Calculated properties

Crystal; Space group; Case; Method; Remark; Result
orthorhombic perovskite PbZrO₃; Pbam, No. 55; vanadium incorporated on the lead sublattice, Wyckoff 4h site, 8 O neighbours at 2.73 Å on average, chemical potentials of the pure elements; HSE06; "a hybrid suits this metal reservoir poorly; not checked against measurements"; "formation energy with the Fermi level at midgap -2.14 eV; most stable charge state with the Fermi level at midgap 1 e; E_f(q = +3, E_F = E_VBM) -7.86 eV; E_f(q = +1, E_F = E_VBM) -4.10 eV; E_f(q = 0, E_F = E_VBM) -1.55 eV; E_f(q = -2, E_F = E_VBM) 5.54 eV"
hydroxylated α-Al2O3(1-102), with 4.1 terminal OH and 4.1 bridging OH per nm², after adsorbing 4.9 HF per nm²; -; surface area of 1.22 nm² per cell; HSE06//r²SCAN+rVV10; the starting surface has a lower form; vacuum-level shift ΔE_vac from the unmodified surface, with the slab-interior potential as reference 0.72 eV
amorphous mixed oxide of indium, gallium and zinc in the atomic proportions 3:1:1; -; "In atom (bonded to 5 O; to 6 O without the defect; 2.60 Å from the defect) at an O vacancy holding one H (charge +1; as H on metal; the missing O was bonded to 2 In and 1 Ga; nearest metals Ga at 1.8 Å, In at 2.1 Å, In at 2.6 Å, In at 3.2 Å and In at 3.7 Å)"; r2SCAN; "not checked against measurements; a learned potential made the glass; without the cell's charged background, about 0.2 eV higher per unit of positive charge; with the core hole its sign may differ"; "initial-state In 1s binding energy relative to the average for indium in the defect-free film 0.51 eV; initial-state contribution to the In 1s binding energy shift, referenced to the same atom with no defect present 0.21 eV"
short-circuited TiN(111)/Hf₀.₅Zr₀.₅O₂(001)/TiN(111) capacitor with a polar Pca2_1 film and Ti-terminated electrodes; -; 8 cation planes thick, ordered alloy, rock-salt TiN strained to fit the film, abrupt single-domain model, polarization counted from cubic fluorite, with Ru in place of the metal of the electrode's first plane at its top interface, polarized toward the top interface, at the interface that the polarization points toward; r²SCAN+rVV10; "not checked against measurements; the film reconstructed here"; "areal density of contacts between hafnium in the film and ruthenium in the electrode 11.4 per nm²; minimum Hf(film)–Ru(electrode) interatomic distance d_min 2.78 angstrom; average Hf–Ru contact length (Hf in the film, Ru in the electrode) 3.15 angstrom"
alpha-SnO; -; missing oxygen atom (v_{O}), N↑ − N↓ equivalent to 1 μB at q = +1 and 0 μB at q = 0; DD-r²SCAN; "one charge is never the lowest (negative U); such values missed their lab check"; "Franck–Condon relaxation energy in charge state +1 after a vertical transition from charge state 0 0.44 eV; Huang–Rhys S of the final charge state +1 after a vertical transition at the geometry of charge state 0 21; effective phonon energy at charge +1, +1/0 configuration coordinate 16 meV; Franck–Condon relaxation energy in charge state 0 after a vertical transition from charge state +1 0.49 eV; Huang–Rhys S of the final charge state 0 after a vertical transition at the geometry of charge state +1 22; effective phonon energy at charge 0, +1/0 configuration coordinate 17 meV"
TaSi₂; P6₂22, No. 180; interstitial sulfur (Sᵢ), host Si forced off its site and replaced there by S, exposed to 1 bar S₂ gas, compound formation suppressed; PBEsol on rescaled r²SCAN geometries; not checked against measurements; "log₁₀ solubility of S (S/host atomic ratio) at 100 °C -60.7; log₁₀ solubility of S (S/host atomic ratio) at 400 °C -35.7; log₁₀ solubility of S (S/host atomic ratio) at 800 °C -24.1"
hydroxylated rutile SnO2(110), with 4.7 terminal OH and 4.7 bridging OH per nm²; -; "C atom (in C2H5Zn; bonded to 3 H and C) of the adsorbed product of the step O-H* + ZnEt2 → O-ZnEt* + C2H6, coverage 0.78 per nm²"; HSE06 ΔSCF on r²SCAN+rVV10 geometries; "not checked against measurements; the product may have lower forms"; C 1s BE shift relative to C bonded to 3 H and C in isolated gas-phase DEZ -0.92 eV
RuSi; Pm3̄m, No. 221; freestanding 3.06 nm (100) film, 21 atomic planes, top and bottom surfaces terminated by silicon; r2SCAN; not checked against measurements; "per-atom excess energy E_exc vs. bulk (0 K, extra atoms vs. diamond Si) 0.117 eV atom⁻¹; 0 K surface excess energy per nominal area with a diamond-cubic silicon reservoir for off-stoichiometric atoms 2.31 J/m2"
amorphous In2O3; -; "O atom (bonded to 3 In; 3.08 Å from the defect) at two interstitial H from a split H2 (charge 0; as one H on metal and a hydroxyl; the metals nearest to either H are In at 1.7 Å, In at 2.7 Å, In at 2.8 Å, In at 2.9 Å and In at 3.2 Å)"; HSE06 on r²SCAN geometries; "such values missed their lab check; a learned potential made the glass; includes a lasting rearrangement of the glass"; NQCC C_Q for ¹⁷O 6.06 MHz
gaseous ReI4; -; name: rhenium tetraiodide; G0W0@ωB97X-D3(BJ)//ωB97X-D3(BJ); not checked against measurements; "negative of the energy of occupied level 19 relative to vacuum, counted from the highest, degenerate levels grouped 13.0 eV; negative of the energy of occupied level 20 relative to vacuum, counted from the highest, degenerate levels grouped 21.1 eV; negative of the energy of occupied level 21 relative to vacuum, counted from the highest, degenerate levels grouped 21.6 eV"
3-atom Zn cluster on the bare NiAl(110) surface; -; most stable flat-lying geometry; r²SCAN+rVV10; -; "minimum Zn-Zn interatomic distance in the cluster 2.68 angstrom; shortest bond length to surface Ni 2.33 angstrom; net Bader charge of the cluster 0.09 e; Hirshfeld net spin population N↑ − N↓ of the cluster 0.0 μB; cluster/support interaction energy with the isolated cluster kept at its adsorbed geometry (positive for attraction) 4.58 eV"
clean aluminum (111) surface; -; ordered monolayer of the carboxylic acid C3H6O2 (R-COOH → RCOO* + ½ H2, R = ethyl), molecules packed at 4.84 per nm², 1 to a cell; rev-vdW-DF2; -; "average number of molecule–surface bonds 2 per molecule; mean O_ads–Al_surf bond length 1.93 angstrom"
zinc-blende GaP; F4̄3m, No. 216; silicon–vacancy complex (Si_{Ga}–v_{P}), charge +1, spin 1/2, about Cs symmetry, nucleus: Ga with 4 P at 2.35 to 2.39 Å, 3.9 Å from the atom with the most spin; r²SCAN on HSE06 geometries; this charge is never the stable one; N↑ − N↓ in the atom's Voronoi cell 0.020 electrons
pristine Ir(111); -; "band of the C-H stretch of CH bonded to two C and Ru (the lower in wavenumber of 2 such; one mode per cell) at the reacting site after the step Ru(EtCp)2 → C14H17Ru* + H* (Ru(EtCp)2 dissociates at a C-H bond of an ethyl's CH3), in-plane cell area of 1.0 nm²"; PBEsol; "not checked against measurements; the product may have lower forms"; surface-normal component of the infrared intensity per cell 0.3 km/mol
zinc and hafnium co-doped GaN, hexagonal BN-like polymorph with planarity enforced, 8.33% and 8.33% of cation sites respectively; -; in-plane cell vectors of the wurtzite phase's (0001) plane scaled by -2% biaxial strain, one special quasi-random Ga₄₀Zn₄Hf₄N₄₈ cell; r²SCAN+rVV10; -; "V/N_cation 22.58 Å³; lattice parameter ratio c/a 1.660; σ_in-plane, mean (+ tensile, − compressive) -27.9 GPa"
wurtzite CdSe, space group P6₃mc (No. 186), doped with Ga at 2.78% of the Cd sites (4.9×10^20 cm^-3); -; periodic dopant array, charge state q = 0, cell fixed to the undoped r2SCAN+rVV10 lattice, no SOC; LAK on r²SCAN geometries; not checked against measurements; Fermi energy measured from the bottom of the conduction band in the dopant-free host with as many added electrons and a uniform neutralizing background 1.017 eV